Simulation summary

## zinc-blende GeSi, interstitial oxygen atom, ordered structure, neutral charge state, defect concentration 1×10²⁰ cm⁻³
PBEsol (partly with r2SCAN force constants) + T-matrix and Boltzmann transport results
remark: the same calculation in r2SCAN missed its lab check; from a small supercell, whose images affect the defect strongly; the real, disordered material conducts heat much less well; rough, as an atom is too loosely held to be harmonic
lattice thermal conductivity at 300 K (free paths limited by boundaries to 20 nm): 7.93 W/(m K)
lattice thermal conductivity at 300 K (free paths limited by boundaries to 100 nm): 17.3 W/(m K)
lattice thermal conductivity at 300 K (free paths limited by boundaries to 1000 nm): 34.5 W/(m K)

## IGZO (ZnInGaO4) (R3m, no. 160), yttrium substituting for zinc, ordered structure, charge state +1, phonon-carrier scattering neglected, defect concentration 1×10²⁰ cm⁻³, directionally averaged
r2SCAN + T-matrix and Boltzmann transport results
remark: this method missed its lab check on dopants that give free carriers; the defect's scattering is probably a little low; the real, disordered material conducts heat much less well
lattice thermal conductivity at 300 K (with only the defect's force-constant change): 21.1 W/(m K)

## corundum-type gallium sesquioxide, yttrium substituting for gallium, neutral defect, directionally averaged
r2SCAN + T-matrix and Boltzmann transport results
remark: this method missed its lab check
lattice thermal conductivity at 300 K (1e17 defects/cm³): 16.3 W/(m K)
lattice thermal conductivity at 300 K (1e18 defects/cm³): 16.3 W/(m K)
lattice thermal conductivity at 300 K (1e19 defects/cm³): 16.0 W/(m K)
lattice thermal conductivity at 300 K (1e20 defects/cm³): 14.3 W/(m K)
lattice thermal conductivity at 300 K (1e21 defects/cm³): 9.43 W/(m K)

## cubic diamond (carbon), substitutional zinc dopant, defect charge -2, carrier-phonon scattering not included
r2SCAN + T-matrix and Boltzmann transport results
remark: this method missed its lab check on dopants that give free carriers; rough, as it's largely extrapolated to long waves
lattice thermal conductivity at 300 K (1e21 defects/cm³): 170 W/(m K)